Simulation summary

OH-bearing amorphous InGaZnO₄ in reconstructed form, with HF added at 5.2 per nm², recoil ejection of ZnF from the surface, outward-normal kick to the whole ZnF group incl. shared ligands, 3 Zn-O, 1 Zn-F and 1 F-Zn bonds to the surface, Zn 3.80 Å below the highest atom, 1.16 nm² cell, 0 K, one trajectory, 10.98 eV recoil, departing fragment = kicked atoms plus ligands that stayed on them, minus any that broke away; r²SCAN molecular dynamics (remark: may be off, as the trajectory didn't conserve energy well; a learned potential made the glass); greatest force pulling the departing fragment back: 3.99 eV/Å; rise of the departing fragment at the greatest force: 1.06 Å
initially bare Si(100), with buckled dimers (p(2×2)), then modified (added Cl: 13.5 per nm²), recoil ejection of SiCl3 from the surface, kick along the outward normal to the group SiCl3 as a whole, which has 1 Si-Si bond to the surface and whose Si lies 1.88 Å below the highest atom, 1.18 nm² cell at 0 K, one trajectory after a recoil of 3.445 eV, the departing fragment being the kicked atoms with any ligands that hung on them, less any that have broken away; r²SCAN molecular dynamics (remark: may be off, as the trajectory didn't conserve energy well); greatest force pulling the departing fragment back: 1.82 eV/Å; rise of the departing fragment at the greatest force: 2.04 Å
wurtzite ZnO(101̄0), initially bare, with O replaced by 2 Cl at 1.5 per nm², recoil ejection of ZnCl from the surface, outward-normal kick to the whole ZnCl group incl. shared ligands, 2 Zn-O, 1 Zn-Cl and 2 Cl-Zn bonds to the surface, Zn 2.85 Å below the highest atom, 1.34 nm² cell, 0 K, one trajectory, 6.541 eV recoil, departing fragment = kicked atoms plus ligands that stayed on them, minus any that broke away; r²SCAN molecular dynamics; greatest force pulling the departing fragment back: 3.28 eV/Å; rise of the departing fragment at the greatest force: 0.63 Å
amorphous HfO₂ after 0.8 per nm² O-to-2 F replacements on the bare surface, recoil ejection of HfF from the surface, outward-normal kick to the whole HfF group incl. shared ligands, 5 Hf-O and 1 F-Hf bonds to the surface, Hf 1.08 Å below the highest atom, 1.19 nm² cell, 0 K, one trajectory, 20.49 eV recoil, departing fragment = kicked atoms plus ligands that stayed on them, minus any that broke away; r²SCAN molecular dynamics (remark: a learned potential made the glass); greatest force pulling the departing fragment back: 6.56 eV/Å; rise of the departing fragment at the greatest force: 3.02 Å